{"compound": "AlGaN4Sc2", "space_group": "P2/m", "method": "PET-OMat-S (machine-learned potential)", "volume [Å3/atom]": 10.3}
{"compound": "(001) Ga3La surface", "space_group": "C2/m", "system": "20.8 Å slab", "method": "BEEF-vdW", "calculated electronic band gap [eV]": 0.00}
{"compound": "MoSeTe", "space_group": "Pnnm", "system": "sheet, 2 layers", "method": "HSE06+D3", "calculated direct gap Eg,dir [eV]": 1.637}
{"compound": "YCuMnTe3", "space_group": "Cmcm", "method": "r²SCAN+rVV10", "density of electronic states g(E) within roughly 0.4 eV on either side of the Fermi level [states/eV per atom]": 0.090, "spin polarization P close to the Fermi level [%]": 27.28, "largest local magnetic moment (spin contribution) [μ_B]": 4.393}
{"compound": "Zr3Ni4Bi2Sb2", "space_group": "I-42m", "method": "SevenNet-0 (machine-learned potential)", "elastic modulus C44 [GPa]": 28.29, "Voigt-Reuss-Hill Poisson ratio ν_VRH": 0.349, "longitudinal sound speed in the polycrystalline material [km s⁻¹]": 4.313, "transverse elastic wave velocity in the polycrystal [km s⁻¹]": 2.076, "Debye characteristic temperature from elastic data [K]": 250.9}
{"compound": "KPZn", "space_group": "P63/mmc", "system": "Ge substituting for P (Ge(P)), 1/8 substitution", "method": "PBEsol", "remark": "doubtful: the moment doesn't fit the electron count, so bands are partly filled on this k-mesh", "net spin magnetic moment per cell [μ_B]": 0.556, "largest local magnetic moment (spin contribution) [μ_B]": 0.107}
{"compound": "GeTeZn", "space_group": "P3m1", "method": "vdW-DF3-opt2", "volume [Å3/atom]": 22.6}
{"compound": "(11-20) Br6Hg2KNa surface", "space_group": "R-3", "system": "10.7 Å slab", "method": "HSE12+SOC", "ionization energy [eV]": 7.76}
{"compound": "(11-20) BaSiZn surface", "space_group": "P63/mmc", "system": "6.4 Å slab", "method": "r2SCAN", "average nearest-neighbour interatomic distance [angstrom]": 2.693, "distance between the top and bottom atomic planes of the slab [angstrom]": 4.649, "minimum nearest-neighbour distance [angstrom]": 2.345}
{"compound": "AlPd4ZnZr2", "space_group": "P-3m1", "method": "r2SCAN", "volume [Å3/atom]": 17.0}
{"compound": "MgSc2RuC", "space_group": "P4/mmm", "method": "PBEsol", "density of electronic states g(E) within roughly 0.4 eV on either side of the Fermi level [states/eV per atom]": 0.427}
{"compound": "Cu3MnTi8", "space_group": "P4/mmm", "system": "Pt substituting for Cu (Pt(Cu)) (site 1 of 2), 1/12 substitution", "method": "r2SCAN", "substitution energy [eV]": -1.90}
{"compound": "Ga2Se5", "space_group": "C2/m", "method": "PET-MAD-S 1.6+D3(BJ) (machine-learned potential)", "lowest optical-branch frequency at the BZ center (negative for an imaginary mode) [1/cm]": -67.83}
{"compound": "(100) Ag2BeSe4Sn surface", "space_group": "I-4", "system": "14.7 Å slab", "method": "HSE06", "remark": "doubtful: it includes the strain energy of another functional's geometry", "surface formation energy [J/m^2]": 0.79}
{"compound": "YCoAl2", "space_group": "Cmcm", "system": "(001) surface, 10.5 Å film", "method": "SOGGA", "density of electronic states g(E) within roughly 0.2 eV on either side of the Fermi level [states/eV per atom]": 0.643}
{"compound": "InCoF6", "space_group": "R-3", "system": "neutral Co vacancy, 32-atom cell", "method": "r2SCAN", "mean radial shift ⟨Δr⟩ of the defect's first neighbours (negative if inward) [angstrom]": 0.355, "maximum host-atom displacement [angstrom]": 0.402}
{"compound": "V5Ir4Pt", "space_group": "P4/mmm", "method": "PBEsol", "formation energy per atom [eV/atom]": -0.52}
{"compound": "Ba2InSr", "space_group": "P4mm", "method": "PBEsol", "density of electronic states g(E) within roughly 0.4 eV on either side of the Fermi level [states/eV per atom]": 1.189}
{"compound": "Ba2CaRuSe6", "space_group": "C2/m", "method": "PBEsol", "volume [Å3/atom]": 26.8}
{"compound": "KAs", "space_group": "P212121", "system": "(001) surface, 11.5 Å film", "method": "PBEsol", "surface formation energy [J/m^2]": 0.22}
{"compound": "AsLa6Mg12P17Zn6", "space_group": "P31m", "method": "optB88-vdW", "calculated max. energy gap near EF [eV]": 0.667, "calculated E_LUMO − E_HOMO [eV]": 0.667}
{"compound": "Si4Ti3Zr2", "space_group": "P21/c", "system": "Ge substituting for Si (Ge(Si)) (next to 1 Si, 5 Ti and 3 Zr), 1/16 substitution", "method": "r²SCAN+SOC", "density of electronic states g(E) within roughly 0.4 eV on either side of the Fermi level [states/eV per atom]": 0.584}
{"compound": "YVN2", "space_group": "P63/mmc", "system": "neutral Y-on-V antisite, 32-atom cell", "method": "r2SCAN", "mean radial shift ⟨Δr⟩ of the defect's first neighbours (negative if inward) [angstrom]": 0.127, "maximum host-atom displacement [angstrom]": 0.127}
{"compound": "Ga2N4SnZn", "space_group": "I-4", "method": "HSE06", "calculated max. energy gap near EF [eV]": 1.952, "calculated E_LUMO − E_HOMO [eV]": 1.952}
{"compound": "(100) Au4InSb2Sn surface", "space_group": "I4/mmm", "system": "14.1 Å slab", "method": "PBEsol", "surface formation energy [J/m^2]": 0.50}
{"compound": "La2Mn3P4Rh", "space_group": "P-4m2", "system": "Cu substituting for Mn (Cu(Mn)) (site 3 of 3), 1/9 substitution", "method": "PET-OMat-S (machine-learned potential)", "substitution energy [eV]": 0.66}
{"compound": "FeRhNi6", "space_group": "P-6m2", "method": "HSE06", "largest local magnetic moment (spin contribution) [μ_B]": 3.457}
{"compound": "H4PtRb2", "space_group": "P42/mnm", "system": "neutral vacant Pt site (Va(Pt)), 56-atom supercell, elemental reference states", "method": "HSE06", "remark": "doubtful: it includes the strain energy of another functional's geometry", "ΔEf [eV]": 3.33}
{"compound": "Ag2HgS4Si", "space_group": "Pmn21", "system": "Au substituting for Hg (Au(Hg)), 1/4 substitution", "method": "vdW-DF3-opt1", "remark": "doubtful: it includes the strain energy of another functional's geometry", "substitution energy [eV]": 0.97}
{"compound": "Ge11Si", "space_group": "C2", "system": "As substituting for Ge (As(Ge)) (site 1 of 6), 1/44 substitution", "method": "r2SCAN", "a [angstrom]": 12.70, "unit cell dimension b [angstrom]": 5.668, "c [angstrom]": 8.013, "mean distance between the dopant and its 4 nearest neighbours [angstrom]": 2.511, "volume change per atom [%]": 1.104}
{"compound": "Al3RuSn2Y3", "space_group": "P-62m", "method": "PBEsol", "volume [Å3/atom]": 21.3}
{"compound": "K3N", "space_group": "P63/mcm", "method": "MS-PBEl", "density of electronic states g(E) within roughly 0.4 eV on either side of the Fermi level [states/eV per atom]": 0.791}